DFT results

PBE+D3 predicts that P incorporated on the Se sublattice in a sheet of ordered GeS₁.₅Se₀.₅ (site fraction 1/6) (remark: doubtful) has a substitution energy E_sub of 1.40 eV. PBEsol gives B substituting for N (site 1 of 2) in Hf4CN3 [R-3m] (16.7% B) a N(E) within ~0.4 eV of EF of 0.282 states/eV per atom. r2SCAN predicts that AsPTe₂Th₂ [#115] has a bulk modulus K of 78 GPa. PBEsol predicts that the (110) facet of FeNbZn₂ [#123] (3.9 Å slab) has a mean nearest-neighbour distance of 2.492 Å, a separation of the film's two opposite outermost atomic planes of 2.027 Å and a shortest interatomic distance of 2.411 Å. LDA (VWN) gives L12 NbZn₃ a N(E) within ~0.4 eV of EF of 0.357 states/eV per atom. r2SCAN gives a nanosheet of tungsten ditelluride a valence band maximum below the vacuum level of 4.85 eV. PBEsol predicts that a neutral missing Si atom (site 4 of 5) in CGeSi₅Sn [#1] (32-atom supercell) has a N(E) within ~0.4 eV of EF of 0.194 states/eV per atom. PBEsol predicts that the (11-20) surface of MgZnO2 [R3m] (8.1 Å film) has a γ_surf of 1.22 J m-2. vdW-DF predicts that a nanosheet of MoReS₈Ta₂ [#8] (layer count 1) has a N(E) within ~0.2 eV of EF of 0.342 states/eV per atom. r2SCAN+rVV10 gives boron phosphide [#194] a lattice parameter a of 3.202 Å and a c-axis lattice parameter of 7.333 Å. HSE06@PBE gives a nanosheet of 1T-SSeSn (N = 2 layers) (remark: doubtful) a conduction band minimum below the vacuum level of 5.37 eV. PBE predicts that the (001) surface of Ni2GeSi [P21] (13.8 Å film) has a N(E) within ~0.2 eV of EF of 0.439 states/eV per atom.